DFT results

Co3Ni2Si10 (space group C2/m, No. 12) | PET-OMat-S (machine-learned potential) | E_f: -0.44 eV/atom
HfSi2N4 (space group R3m, No. 160) | PET-OMAD-S (machine-learned potential) | E_f: -1.11 eV/atom
BaZrGe2 (space group Pmn21, No. 31) | DFT (PBEsol) (remark: doubtful: it includes the strain energy of another functional's geometry) | E_f: -0.63 eV/atom
bridgmanite (magnesium metasilicate) (space group Pnma, No. 62) | DFT-LDA | E_f: -3.02 eV/atom [experiment: formation enthalpy -1445.1 kJ/mol (perovskite (orthorhombic), 298 K)]
IrNiGeSi (space group Pmm2, No. 25) | r²SCAN+rVV10 (remark: doubtful: it includes the strain energy of another functional's geometry) | E_f: -0.35 eV/atom
TaMo4 (space group Fmmm, No. 69) | DFT (PBE) (remark: doubtful: it includes the strain energy of another functional's geometry) | E_f: -0.03 eV/atom
Al6S7 (space group P21/m, No. 11) | DFT (PBEsol) | E_f: -0.88 eV/atom
K2As2SnS6 (space group P-3, No. 147) | MACE-MPA-0 (machine-learned potential) | E_f: -0.61 eV/atom
ordered ZnS0.5Se0.5 (space group P63mc, No. 186) | DFT (PBE) | E_f: -0.74 eV/atom
AlIn5P6 (space group P31m, No. 157) | PET-OMAD-S (machine-learned potential) | E_f: -0.26 eV/atom
Ag3Sn (space group Pmmn, No. 59) | DFT (PBE) | E_f: -0.03 eV/atom [experiment: formation enthalpy -16.8 kJ/mol (298 K)]
PtCu2 (space group P21/m, No. 11) | DFT (PBEsol) | E_f: -0.11 eV/atom
Ba4HgCdSn2 (space group R-3m) | PET-MAD-S 1.6 (machine-learned potential) | E_f: -0.69 eV/atom
Pb3Zr2TiO9 (space group Pm, No. 6) | SCAN (remark: doubtful: it includes the strain energy of another functional's geometry) | E_f: -2.68 eV/atom
HfZrS2TeSe, two-dimensional (2D) nanosheet | DFT (PBE) (remark: doubtful: it includes the strain energy of another functional's geometry) | E_f: -1.33 eV/atom
InGaAlAs3 (space group P3m1) | PBE+D3(BJ) (remark: doubtful: it includes the strain energy of another functional's geometry) | E_f: -0.28 eV/atom
Sc2InAl3Mg3O12 (space group Cm) | DFT-LDA (remark: doubtful: it includes the strain energy of another functional's geometry) | E_f: -3.19 eV/atom
ZrSnSTeSe2, sheet | SevenNet-l3i5 (machine-learned potential) | E_f: -0.79 eV/atom
yttrium hafnate pyrochlore | DFT (PBE) | E_f: -3.59 eV/atom
Zr2SiGeO8 (space group Pmmm) | SevenNet-0 (machine-learned potential) | E_f: -2.54 eV/atom
Ba4Hf2Zr2S11O (space group I4/mmm, No. 139) | SevenNet-0 (machine-learned potential) | E_f: -1.95 eV/atom
HfZrMo2S8 (space group Pm, No. 6) | r²SCAN+D3(BJ) | E_f: -1.26 eV/atom
PdNiSi2 (space group Pmn21, No. 31) | PBE+rVV10L (remark: doubtful: it includes the strain energy of another functional's geometry) | E_f: -0.49 eV/atom
PdSeS (space group Pca21, No. 29) | DFT (PBEsol) | E_f: -0.29 eV/atom
LiCoAs (space group P4/nmm) | DFT (PBE) | E_f: -0.50 eV/atom
CaC2 (space group Cmcm) | DFT (PBEsol) (remark: doubtful: it includes the strain energy of another functional's geometry) | E_f: -0.04 eV/atom [experiment: CaC2 (I4/mmm): formation enthalpy -62.7 kJ/mol, or -0.217 eV/atom (298 K)]
platinum ditelluride (space group P-3m1, No. 164) | DFT (PBE) | E_f: -0.40 eV/atom [experiment: formation enthalpy -14 kcal/mol (298 K)]
MnFe (space group P4/mmm, No. 123) | DFT (PBEsol) (remark: doubtful) | E_f: 0.00 eV/atom
AgAuCu2In8 (space group P422, No. 89) | r²SCAN+rVV10 (remark: doubtful: it includes the strain energy of another functional's geometry) | E_f: -0.07 eV/atom
WAsI (space group Pm) | DFT-LDA (remark: doubtful: it includes the strain energy of another functional's geometry) | E_f: 0.06 eV/atom
W2MoS4Se2, sheet | PET-MAD-S 1.6+D3(BJ) (machine-learned potential) | E_f: -0.82 eV/atom
Mg2CdZnO4 (space group P4mm, No. 99) | MACE-MPA-0 (machine-learned potential) | E_f: -1.99 eV/atom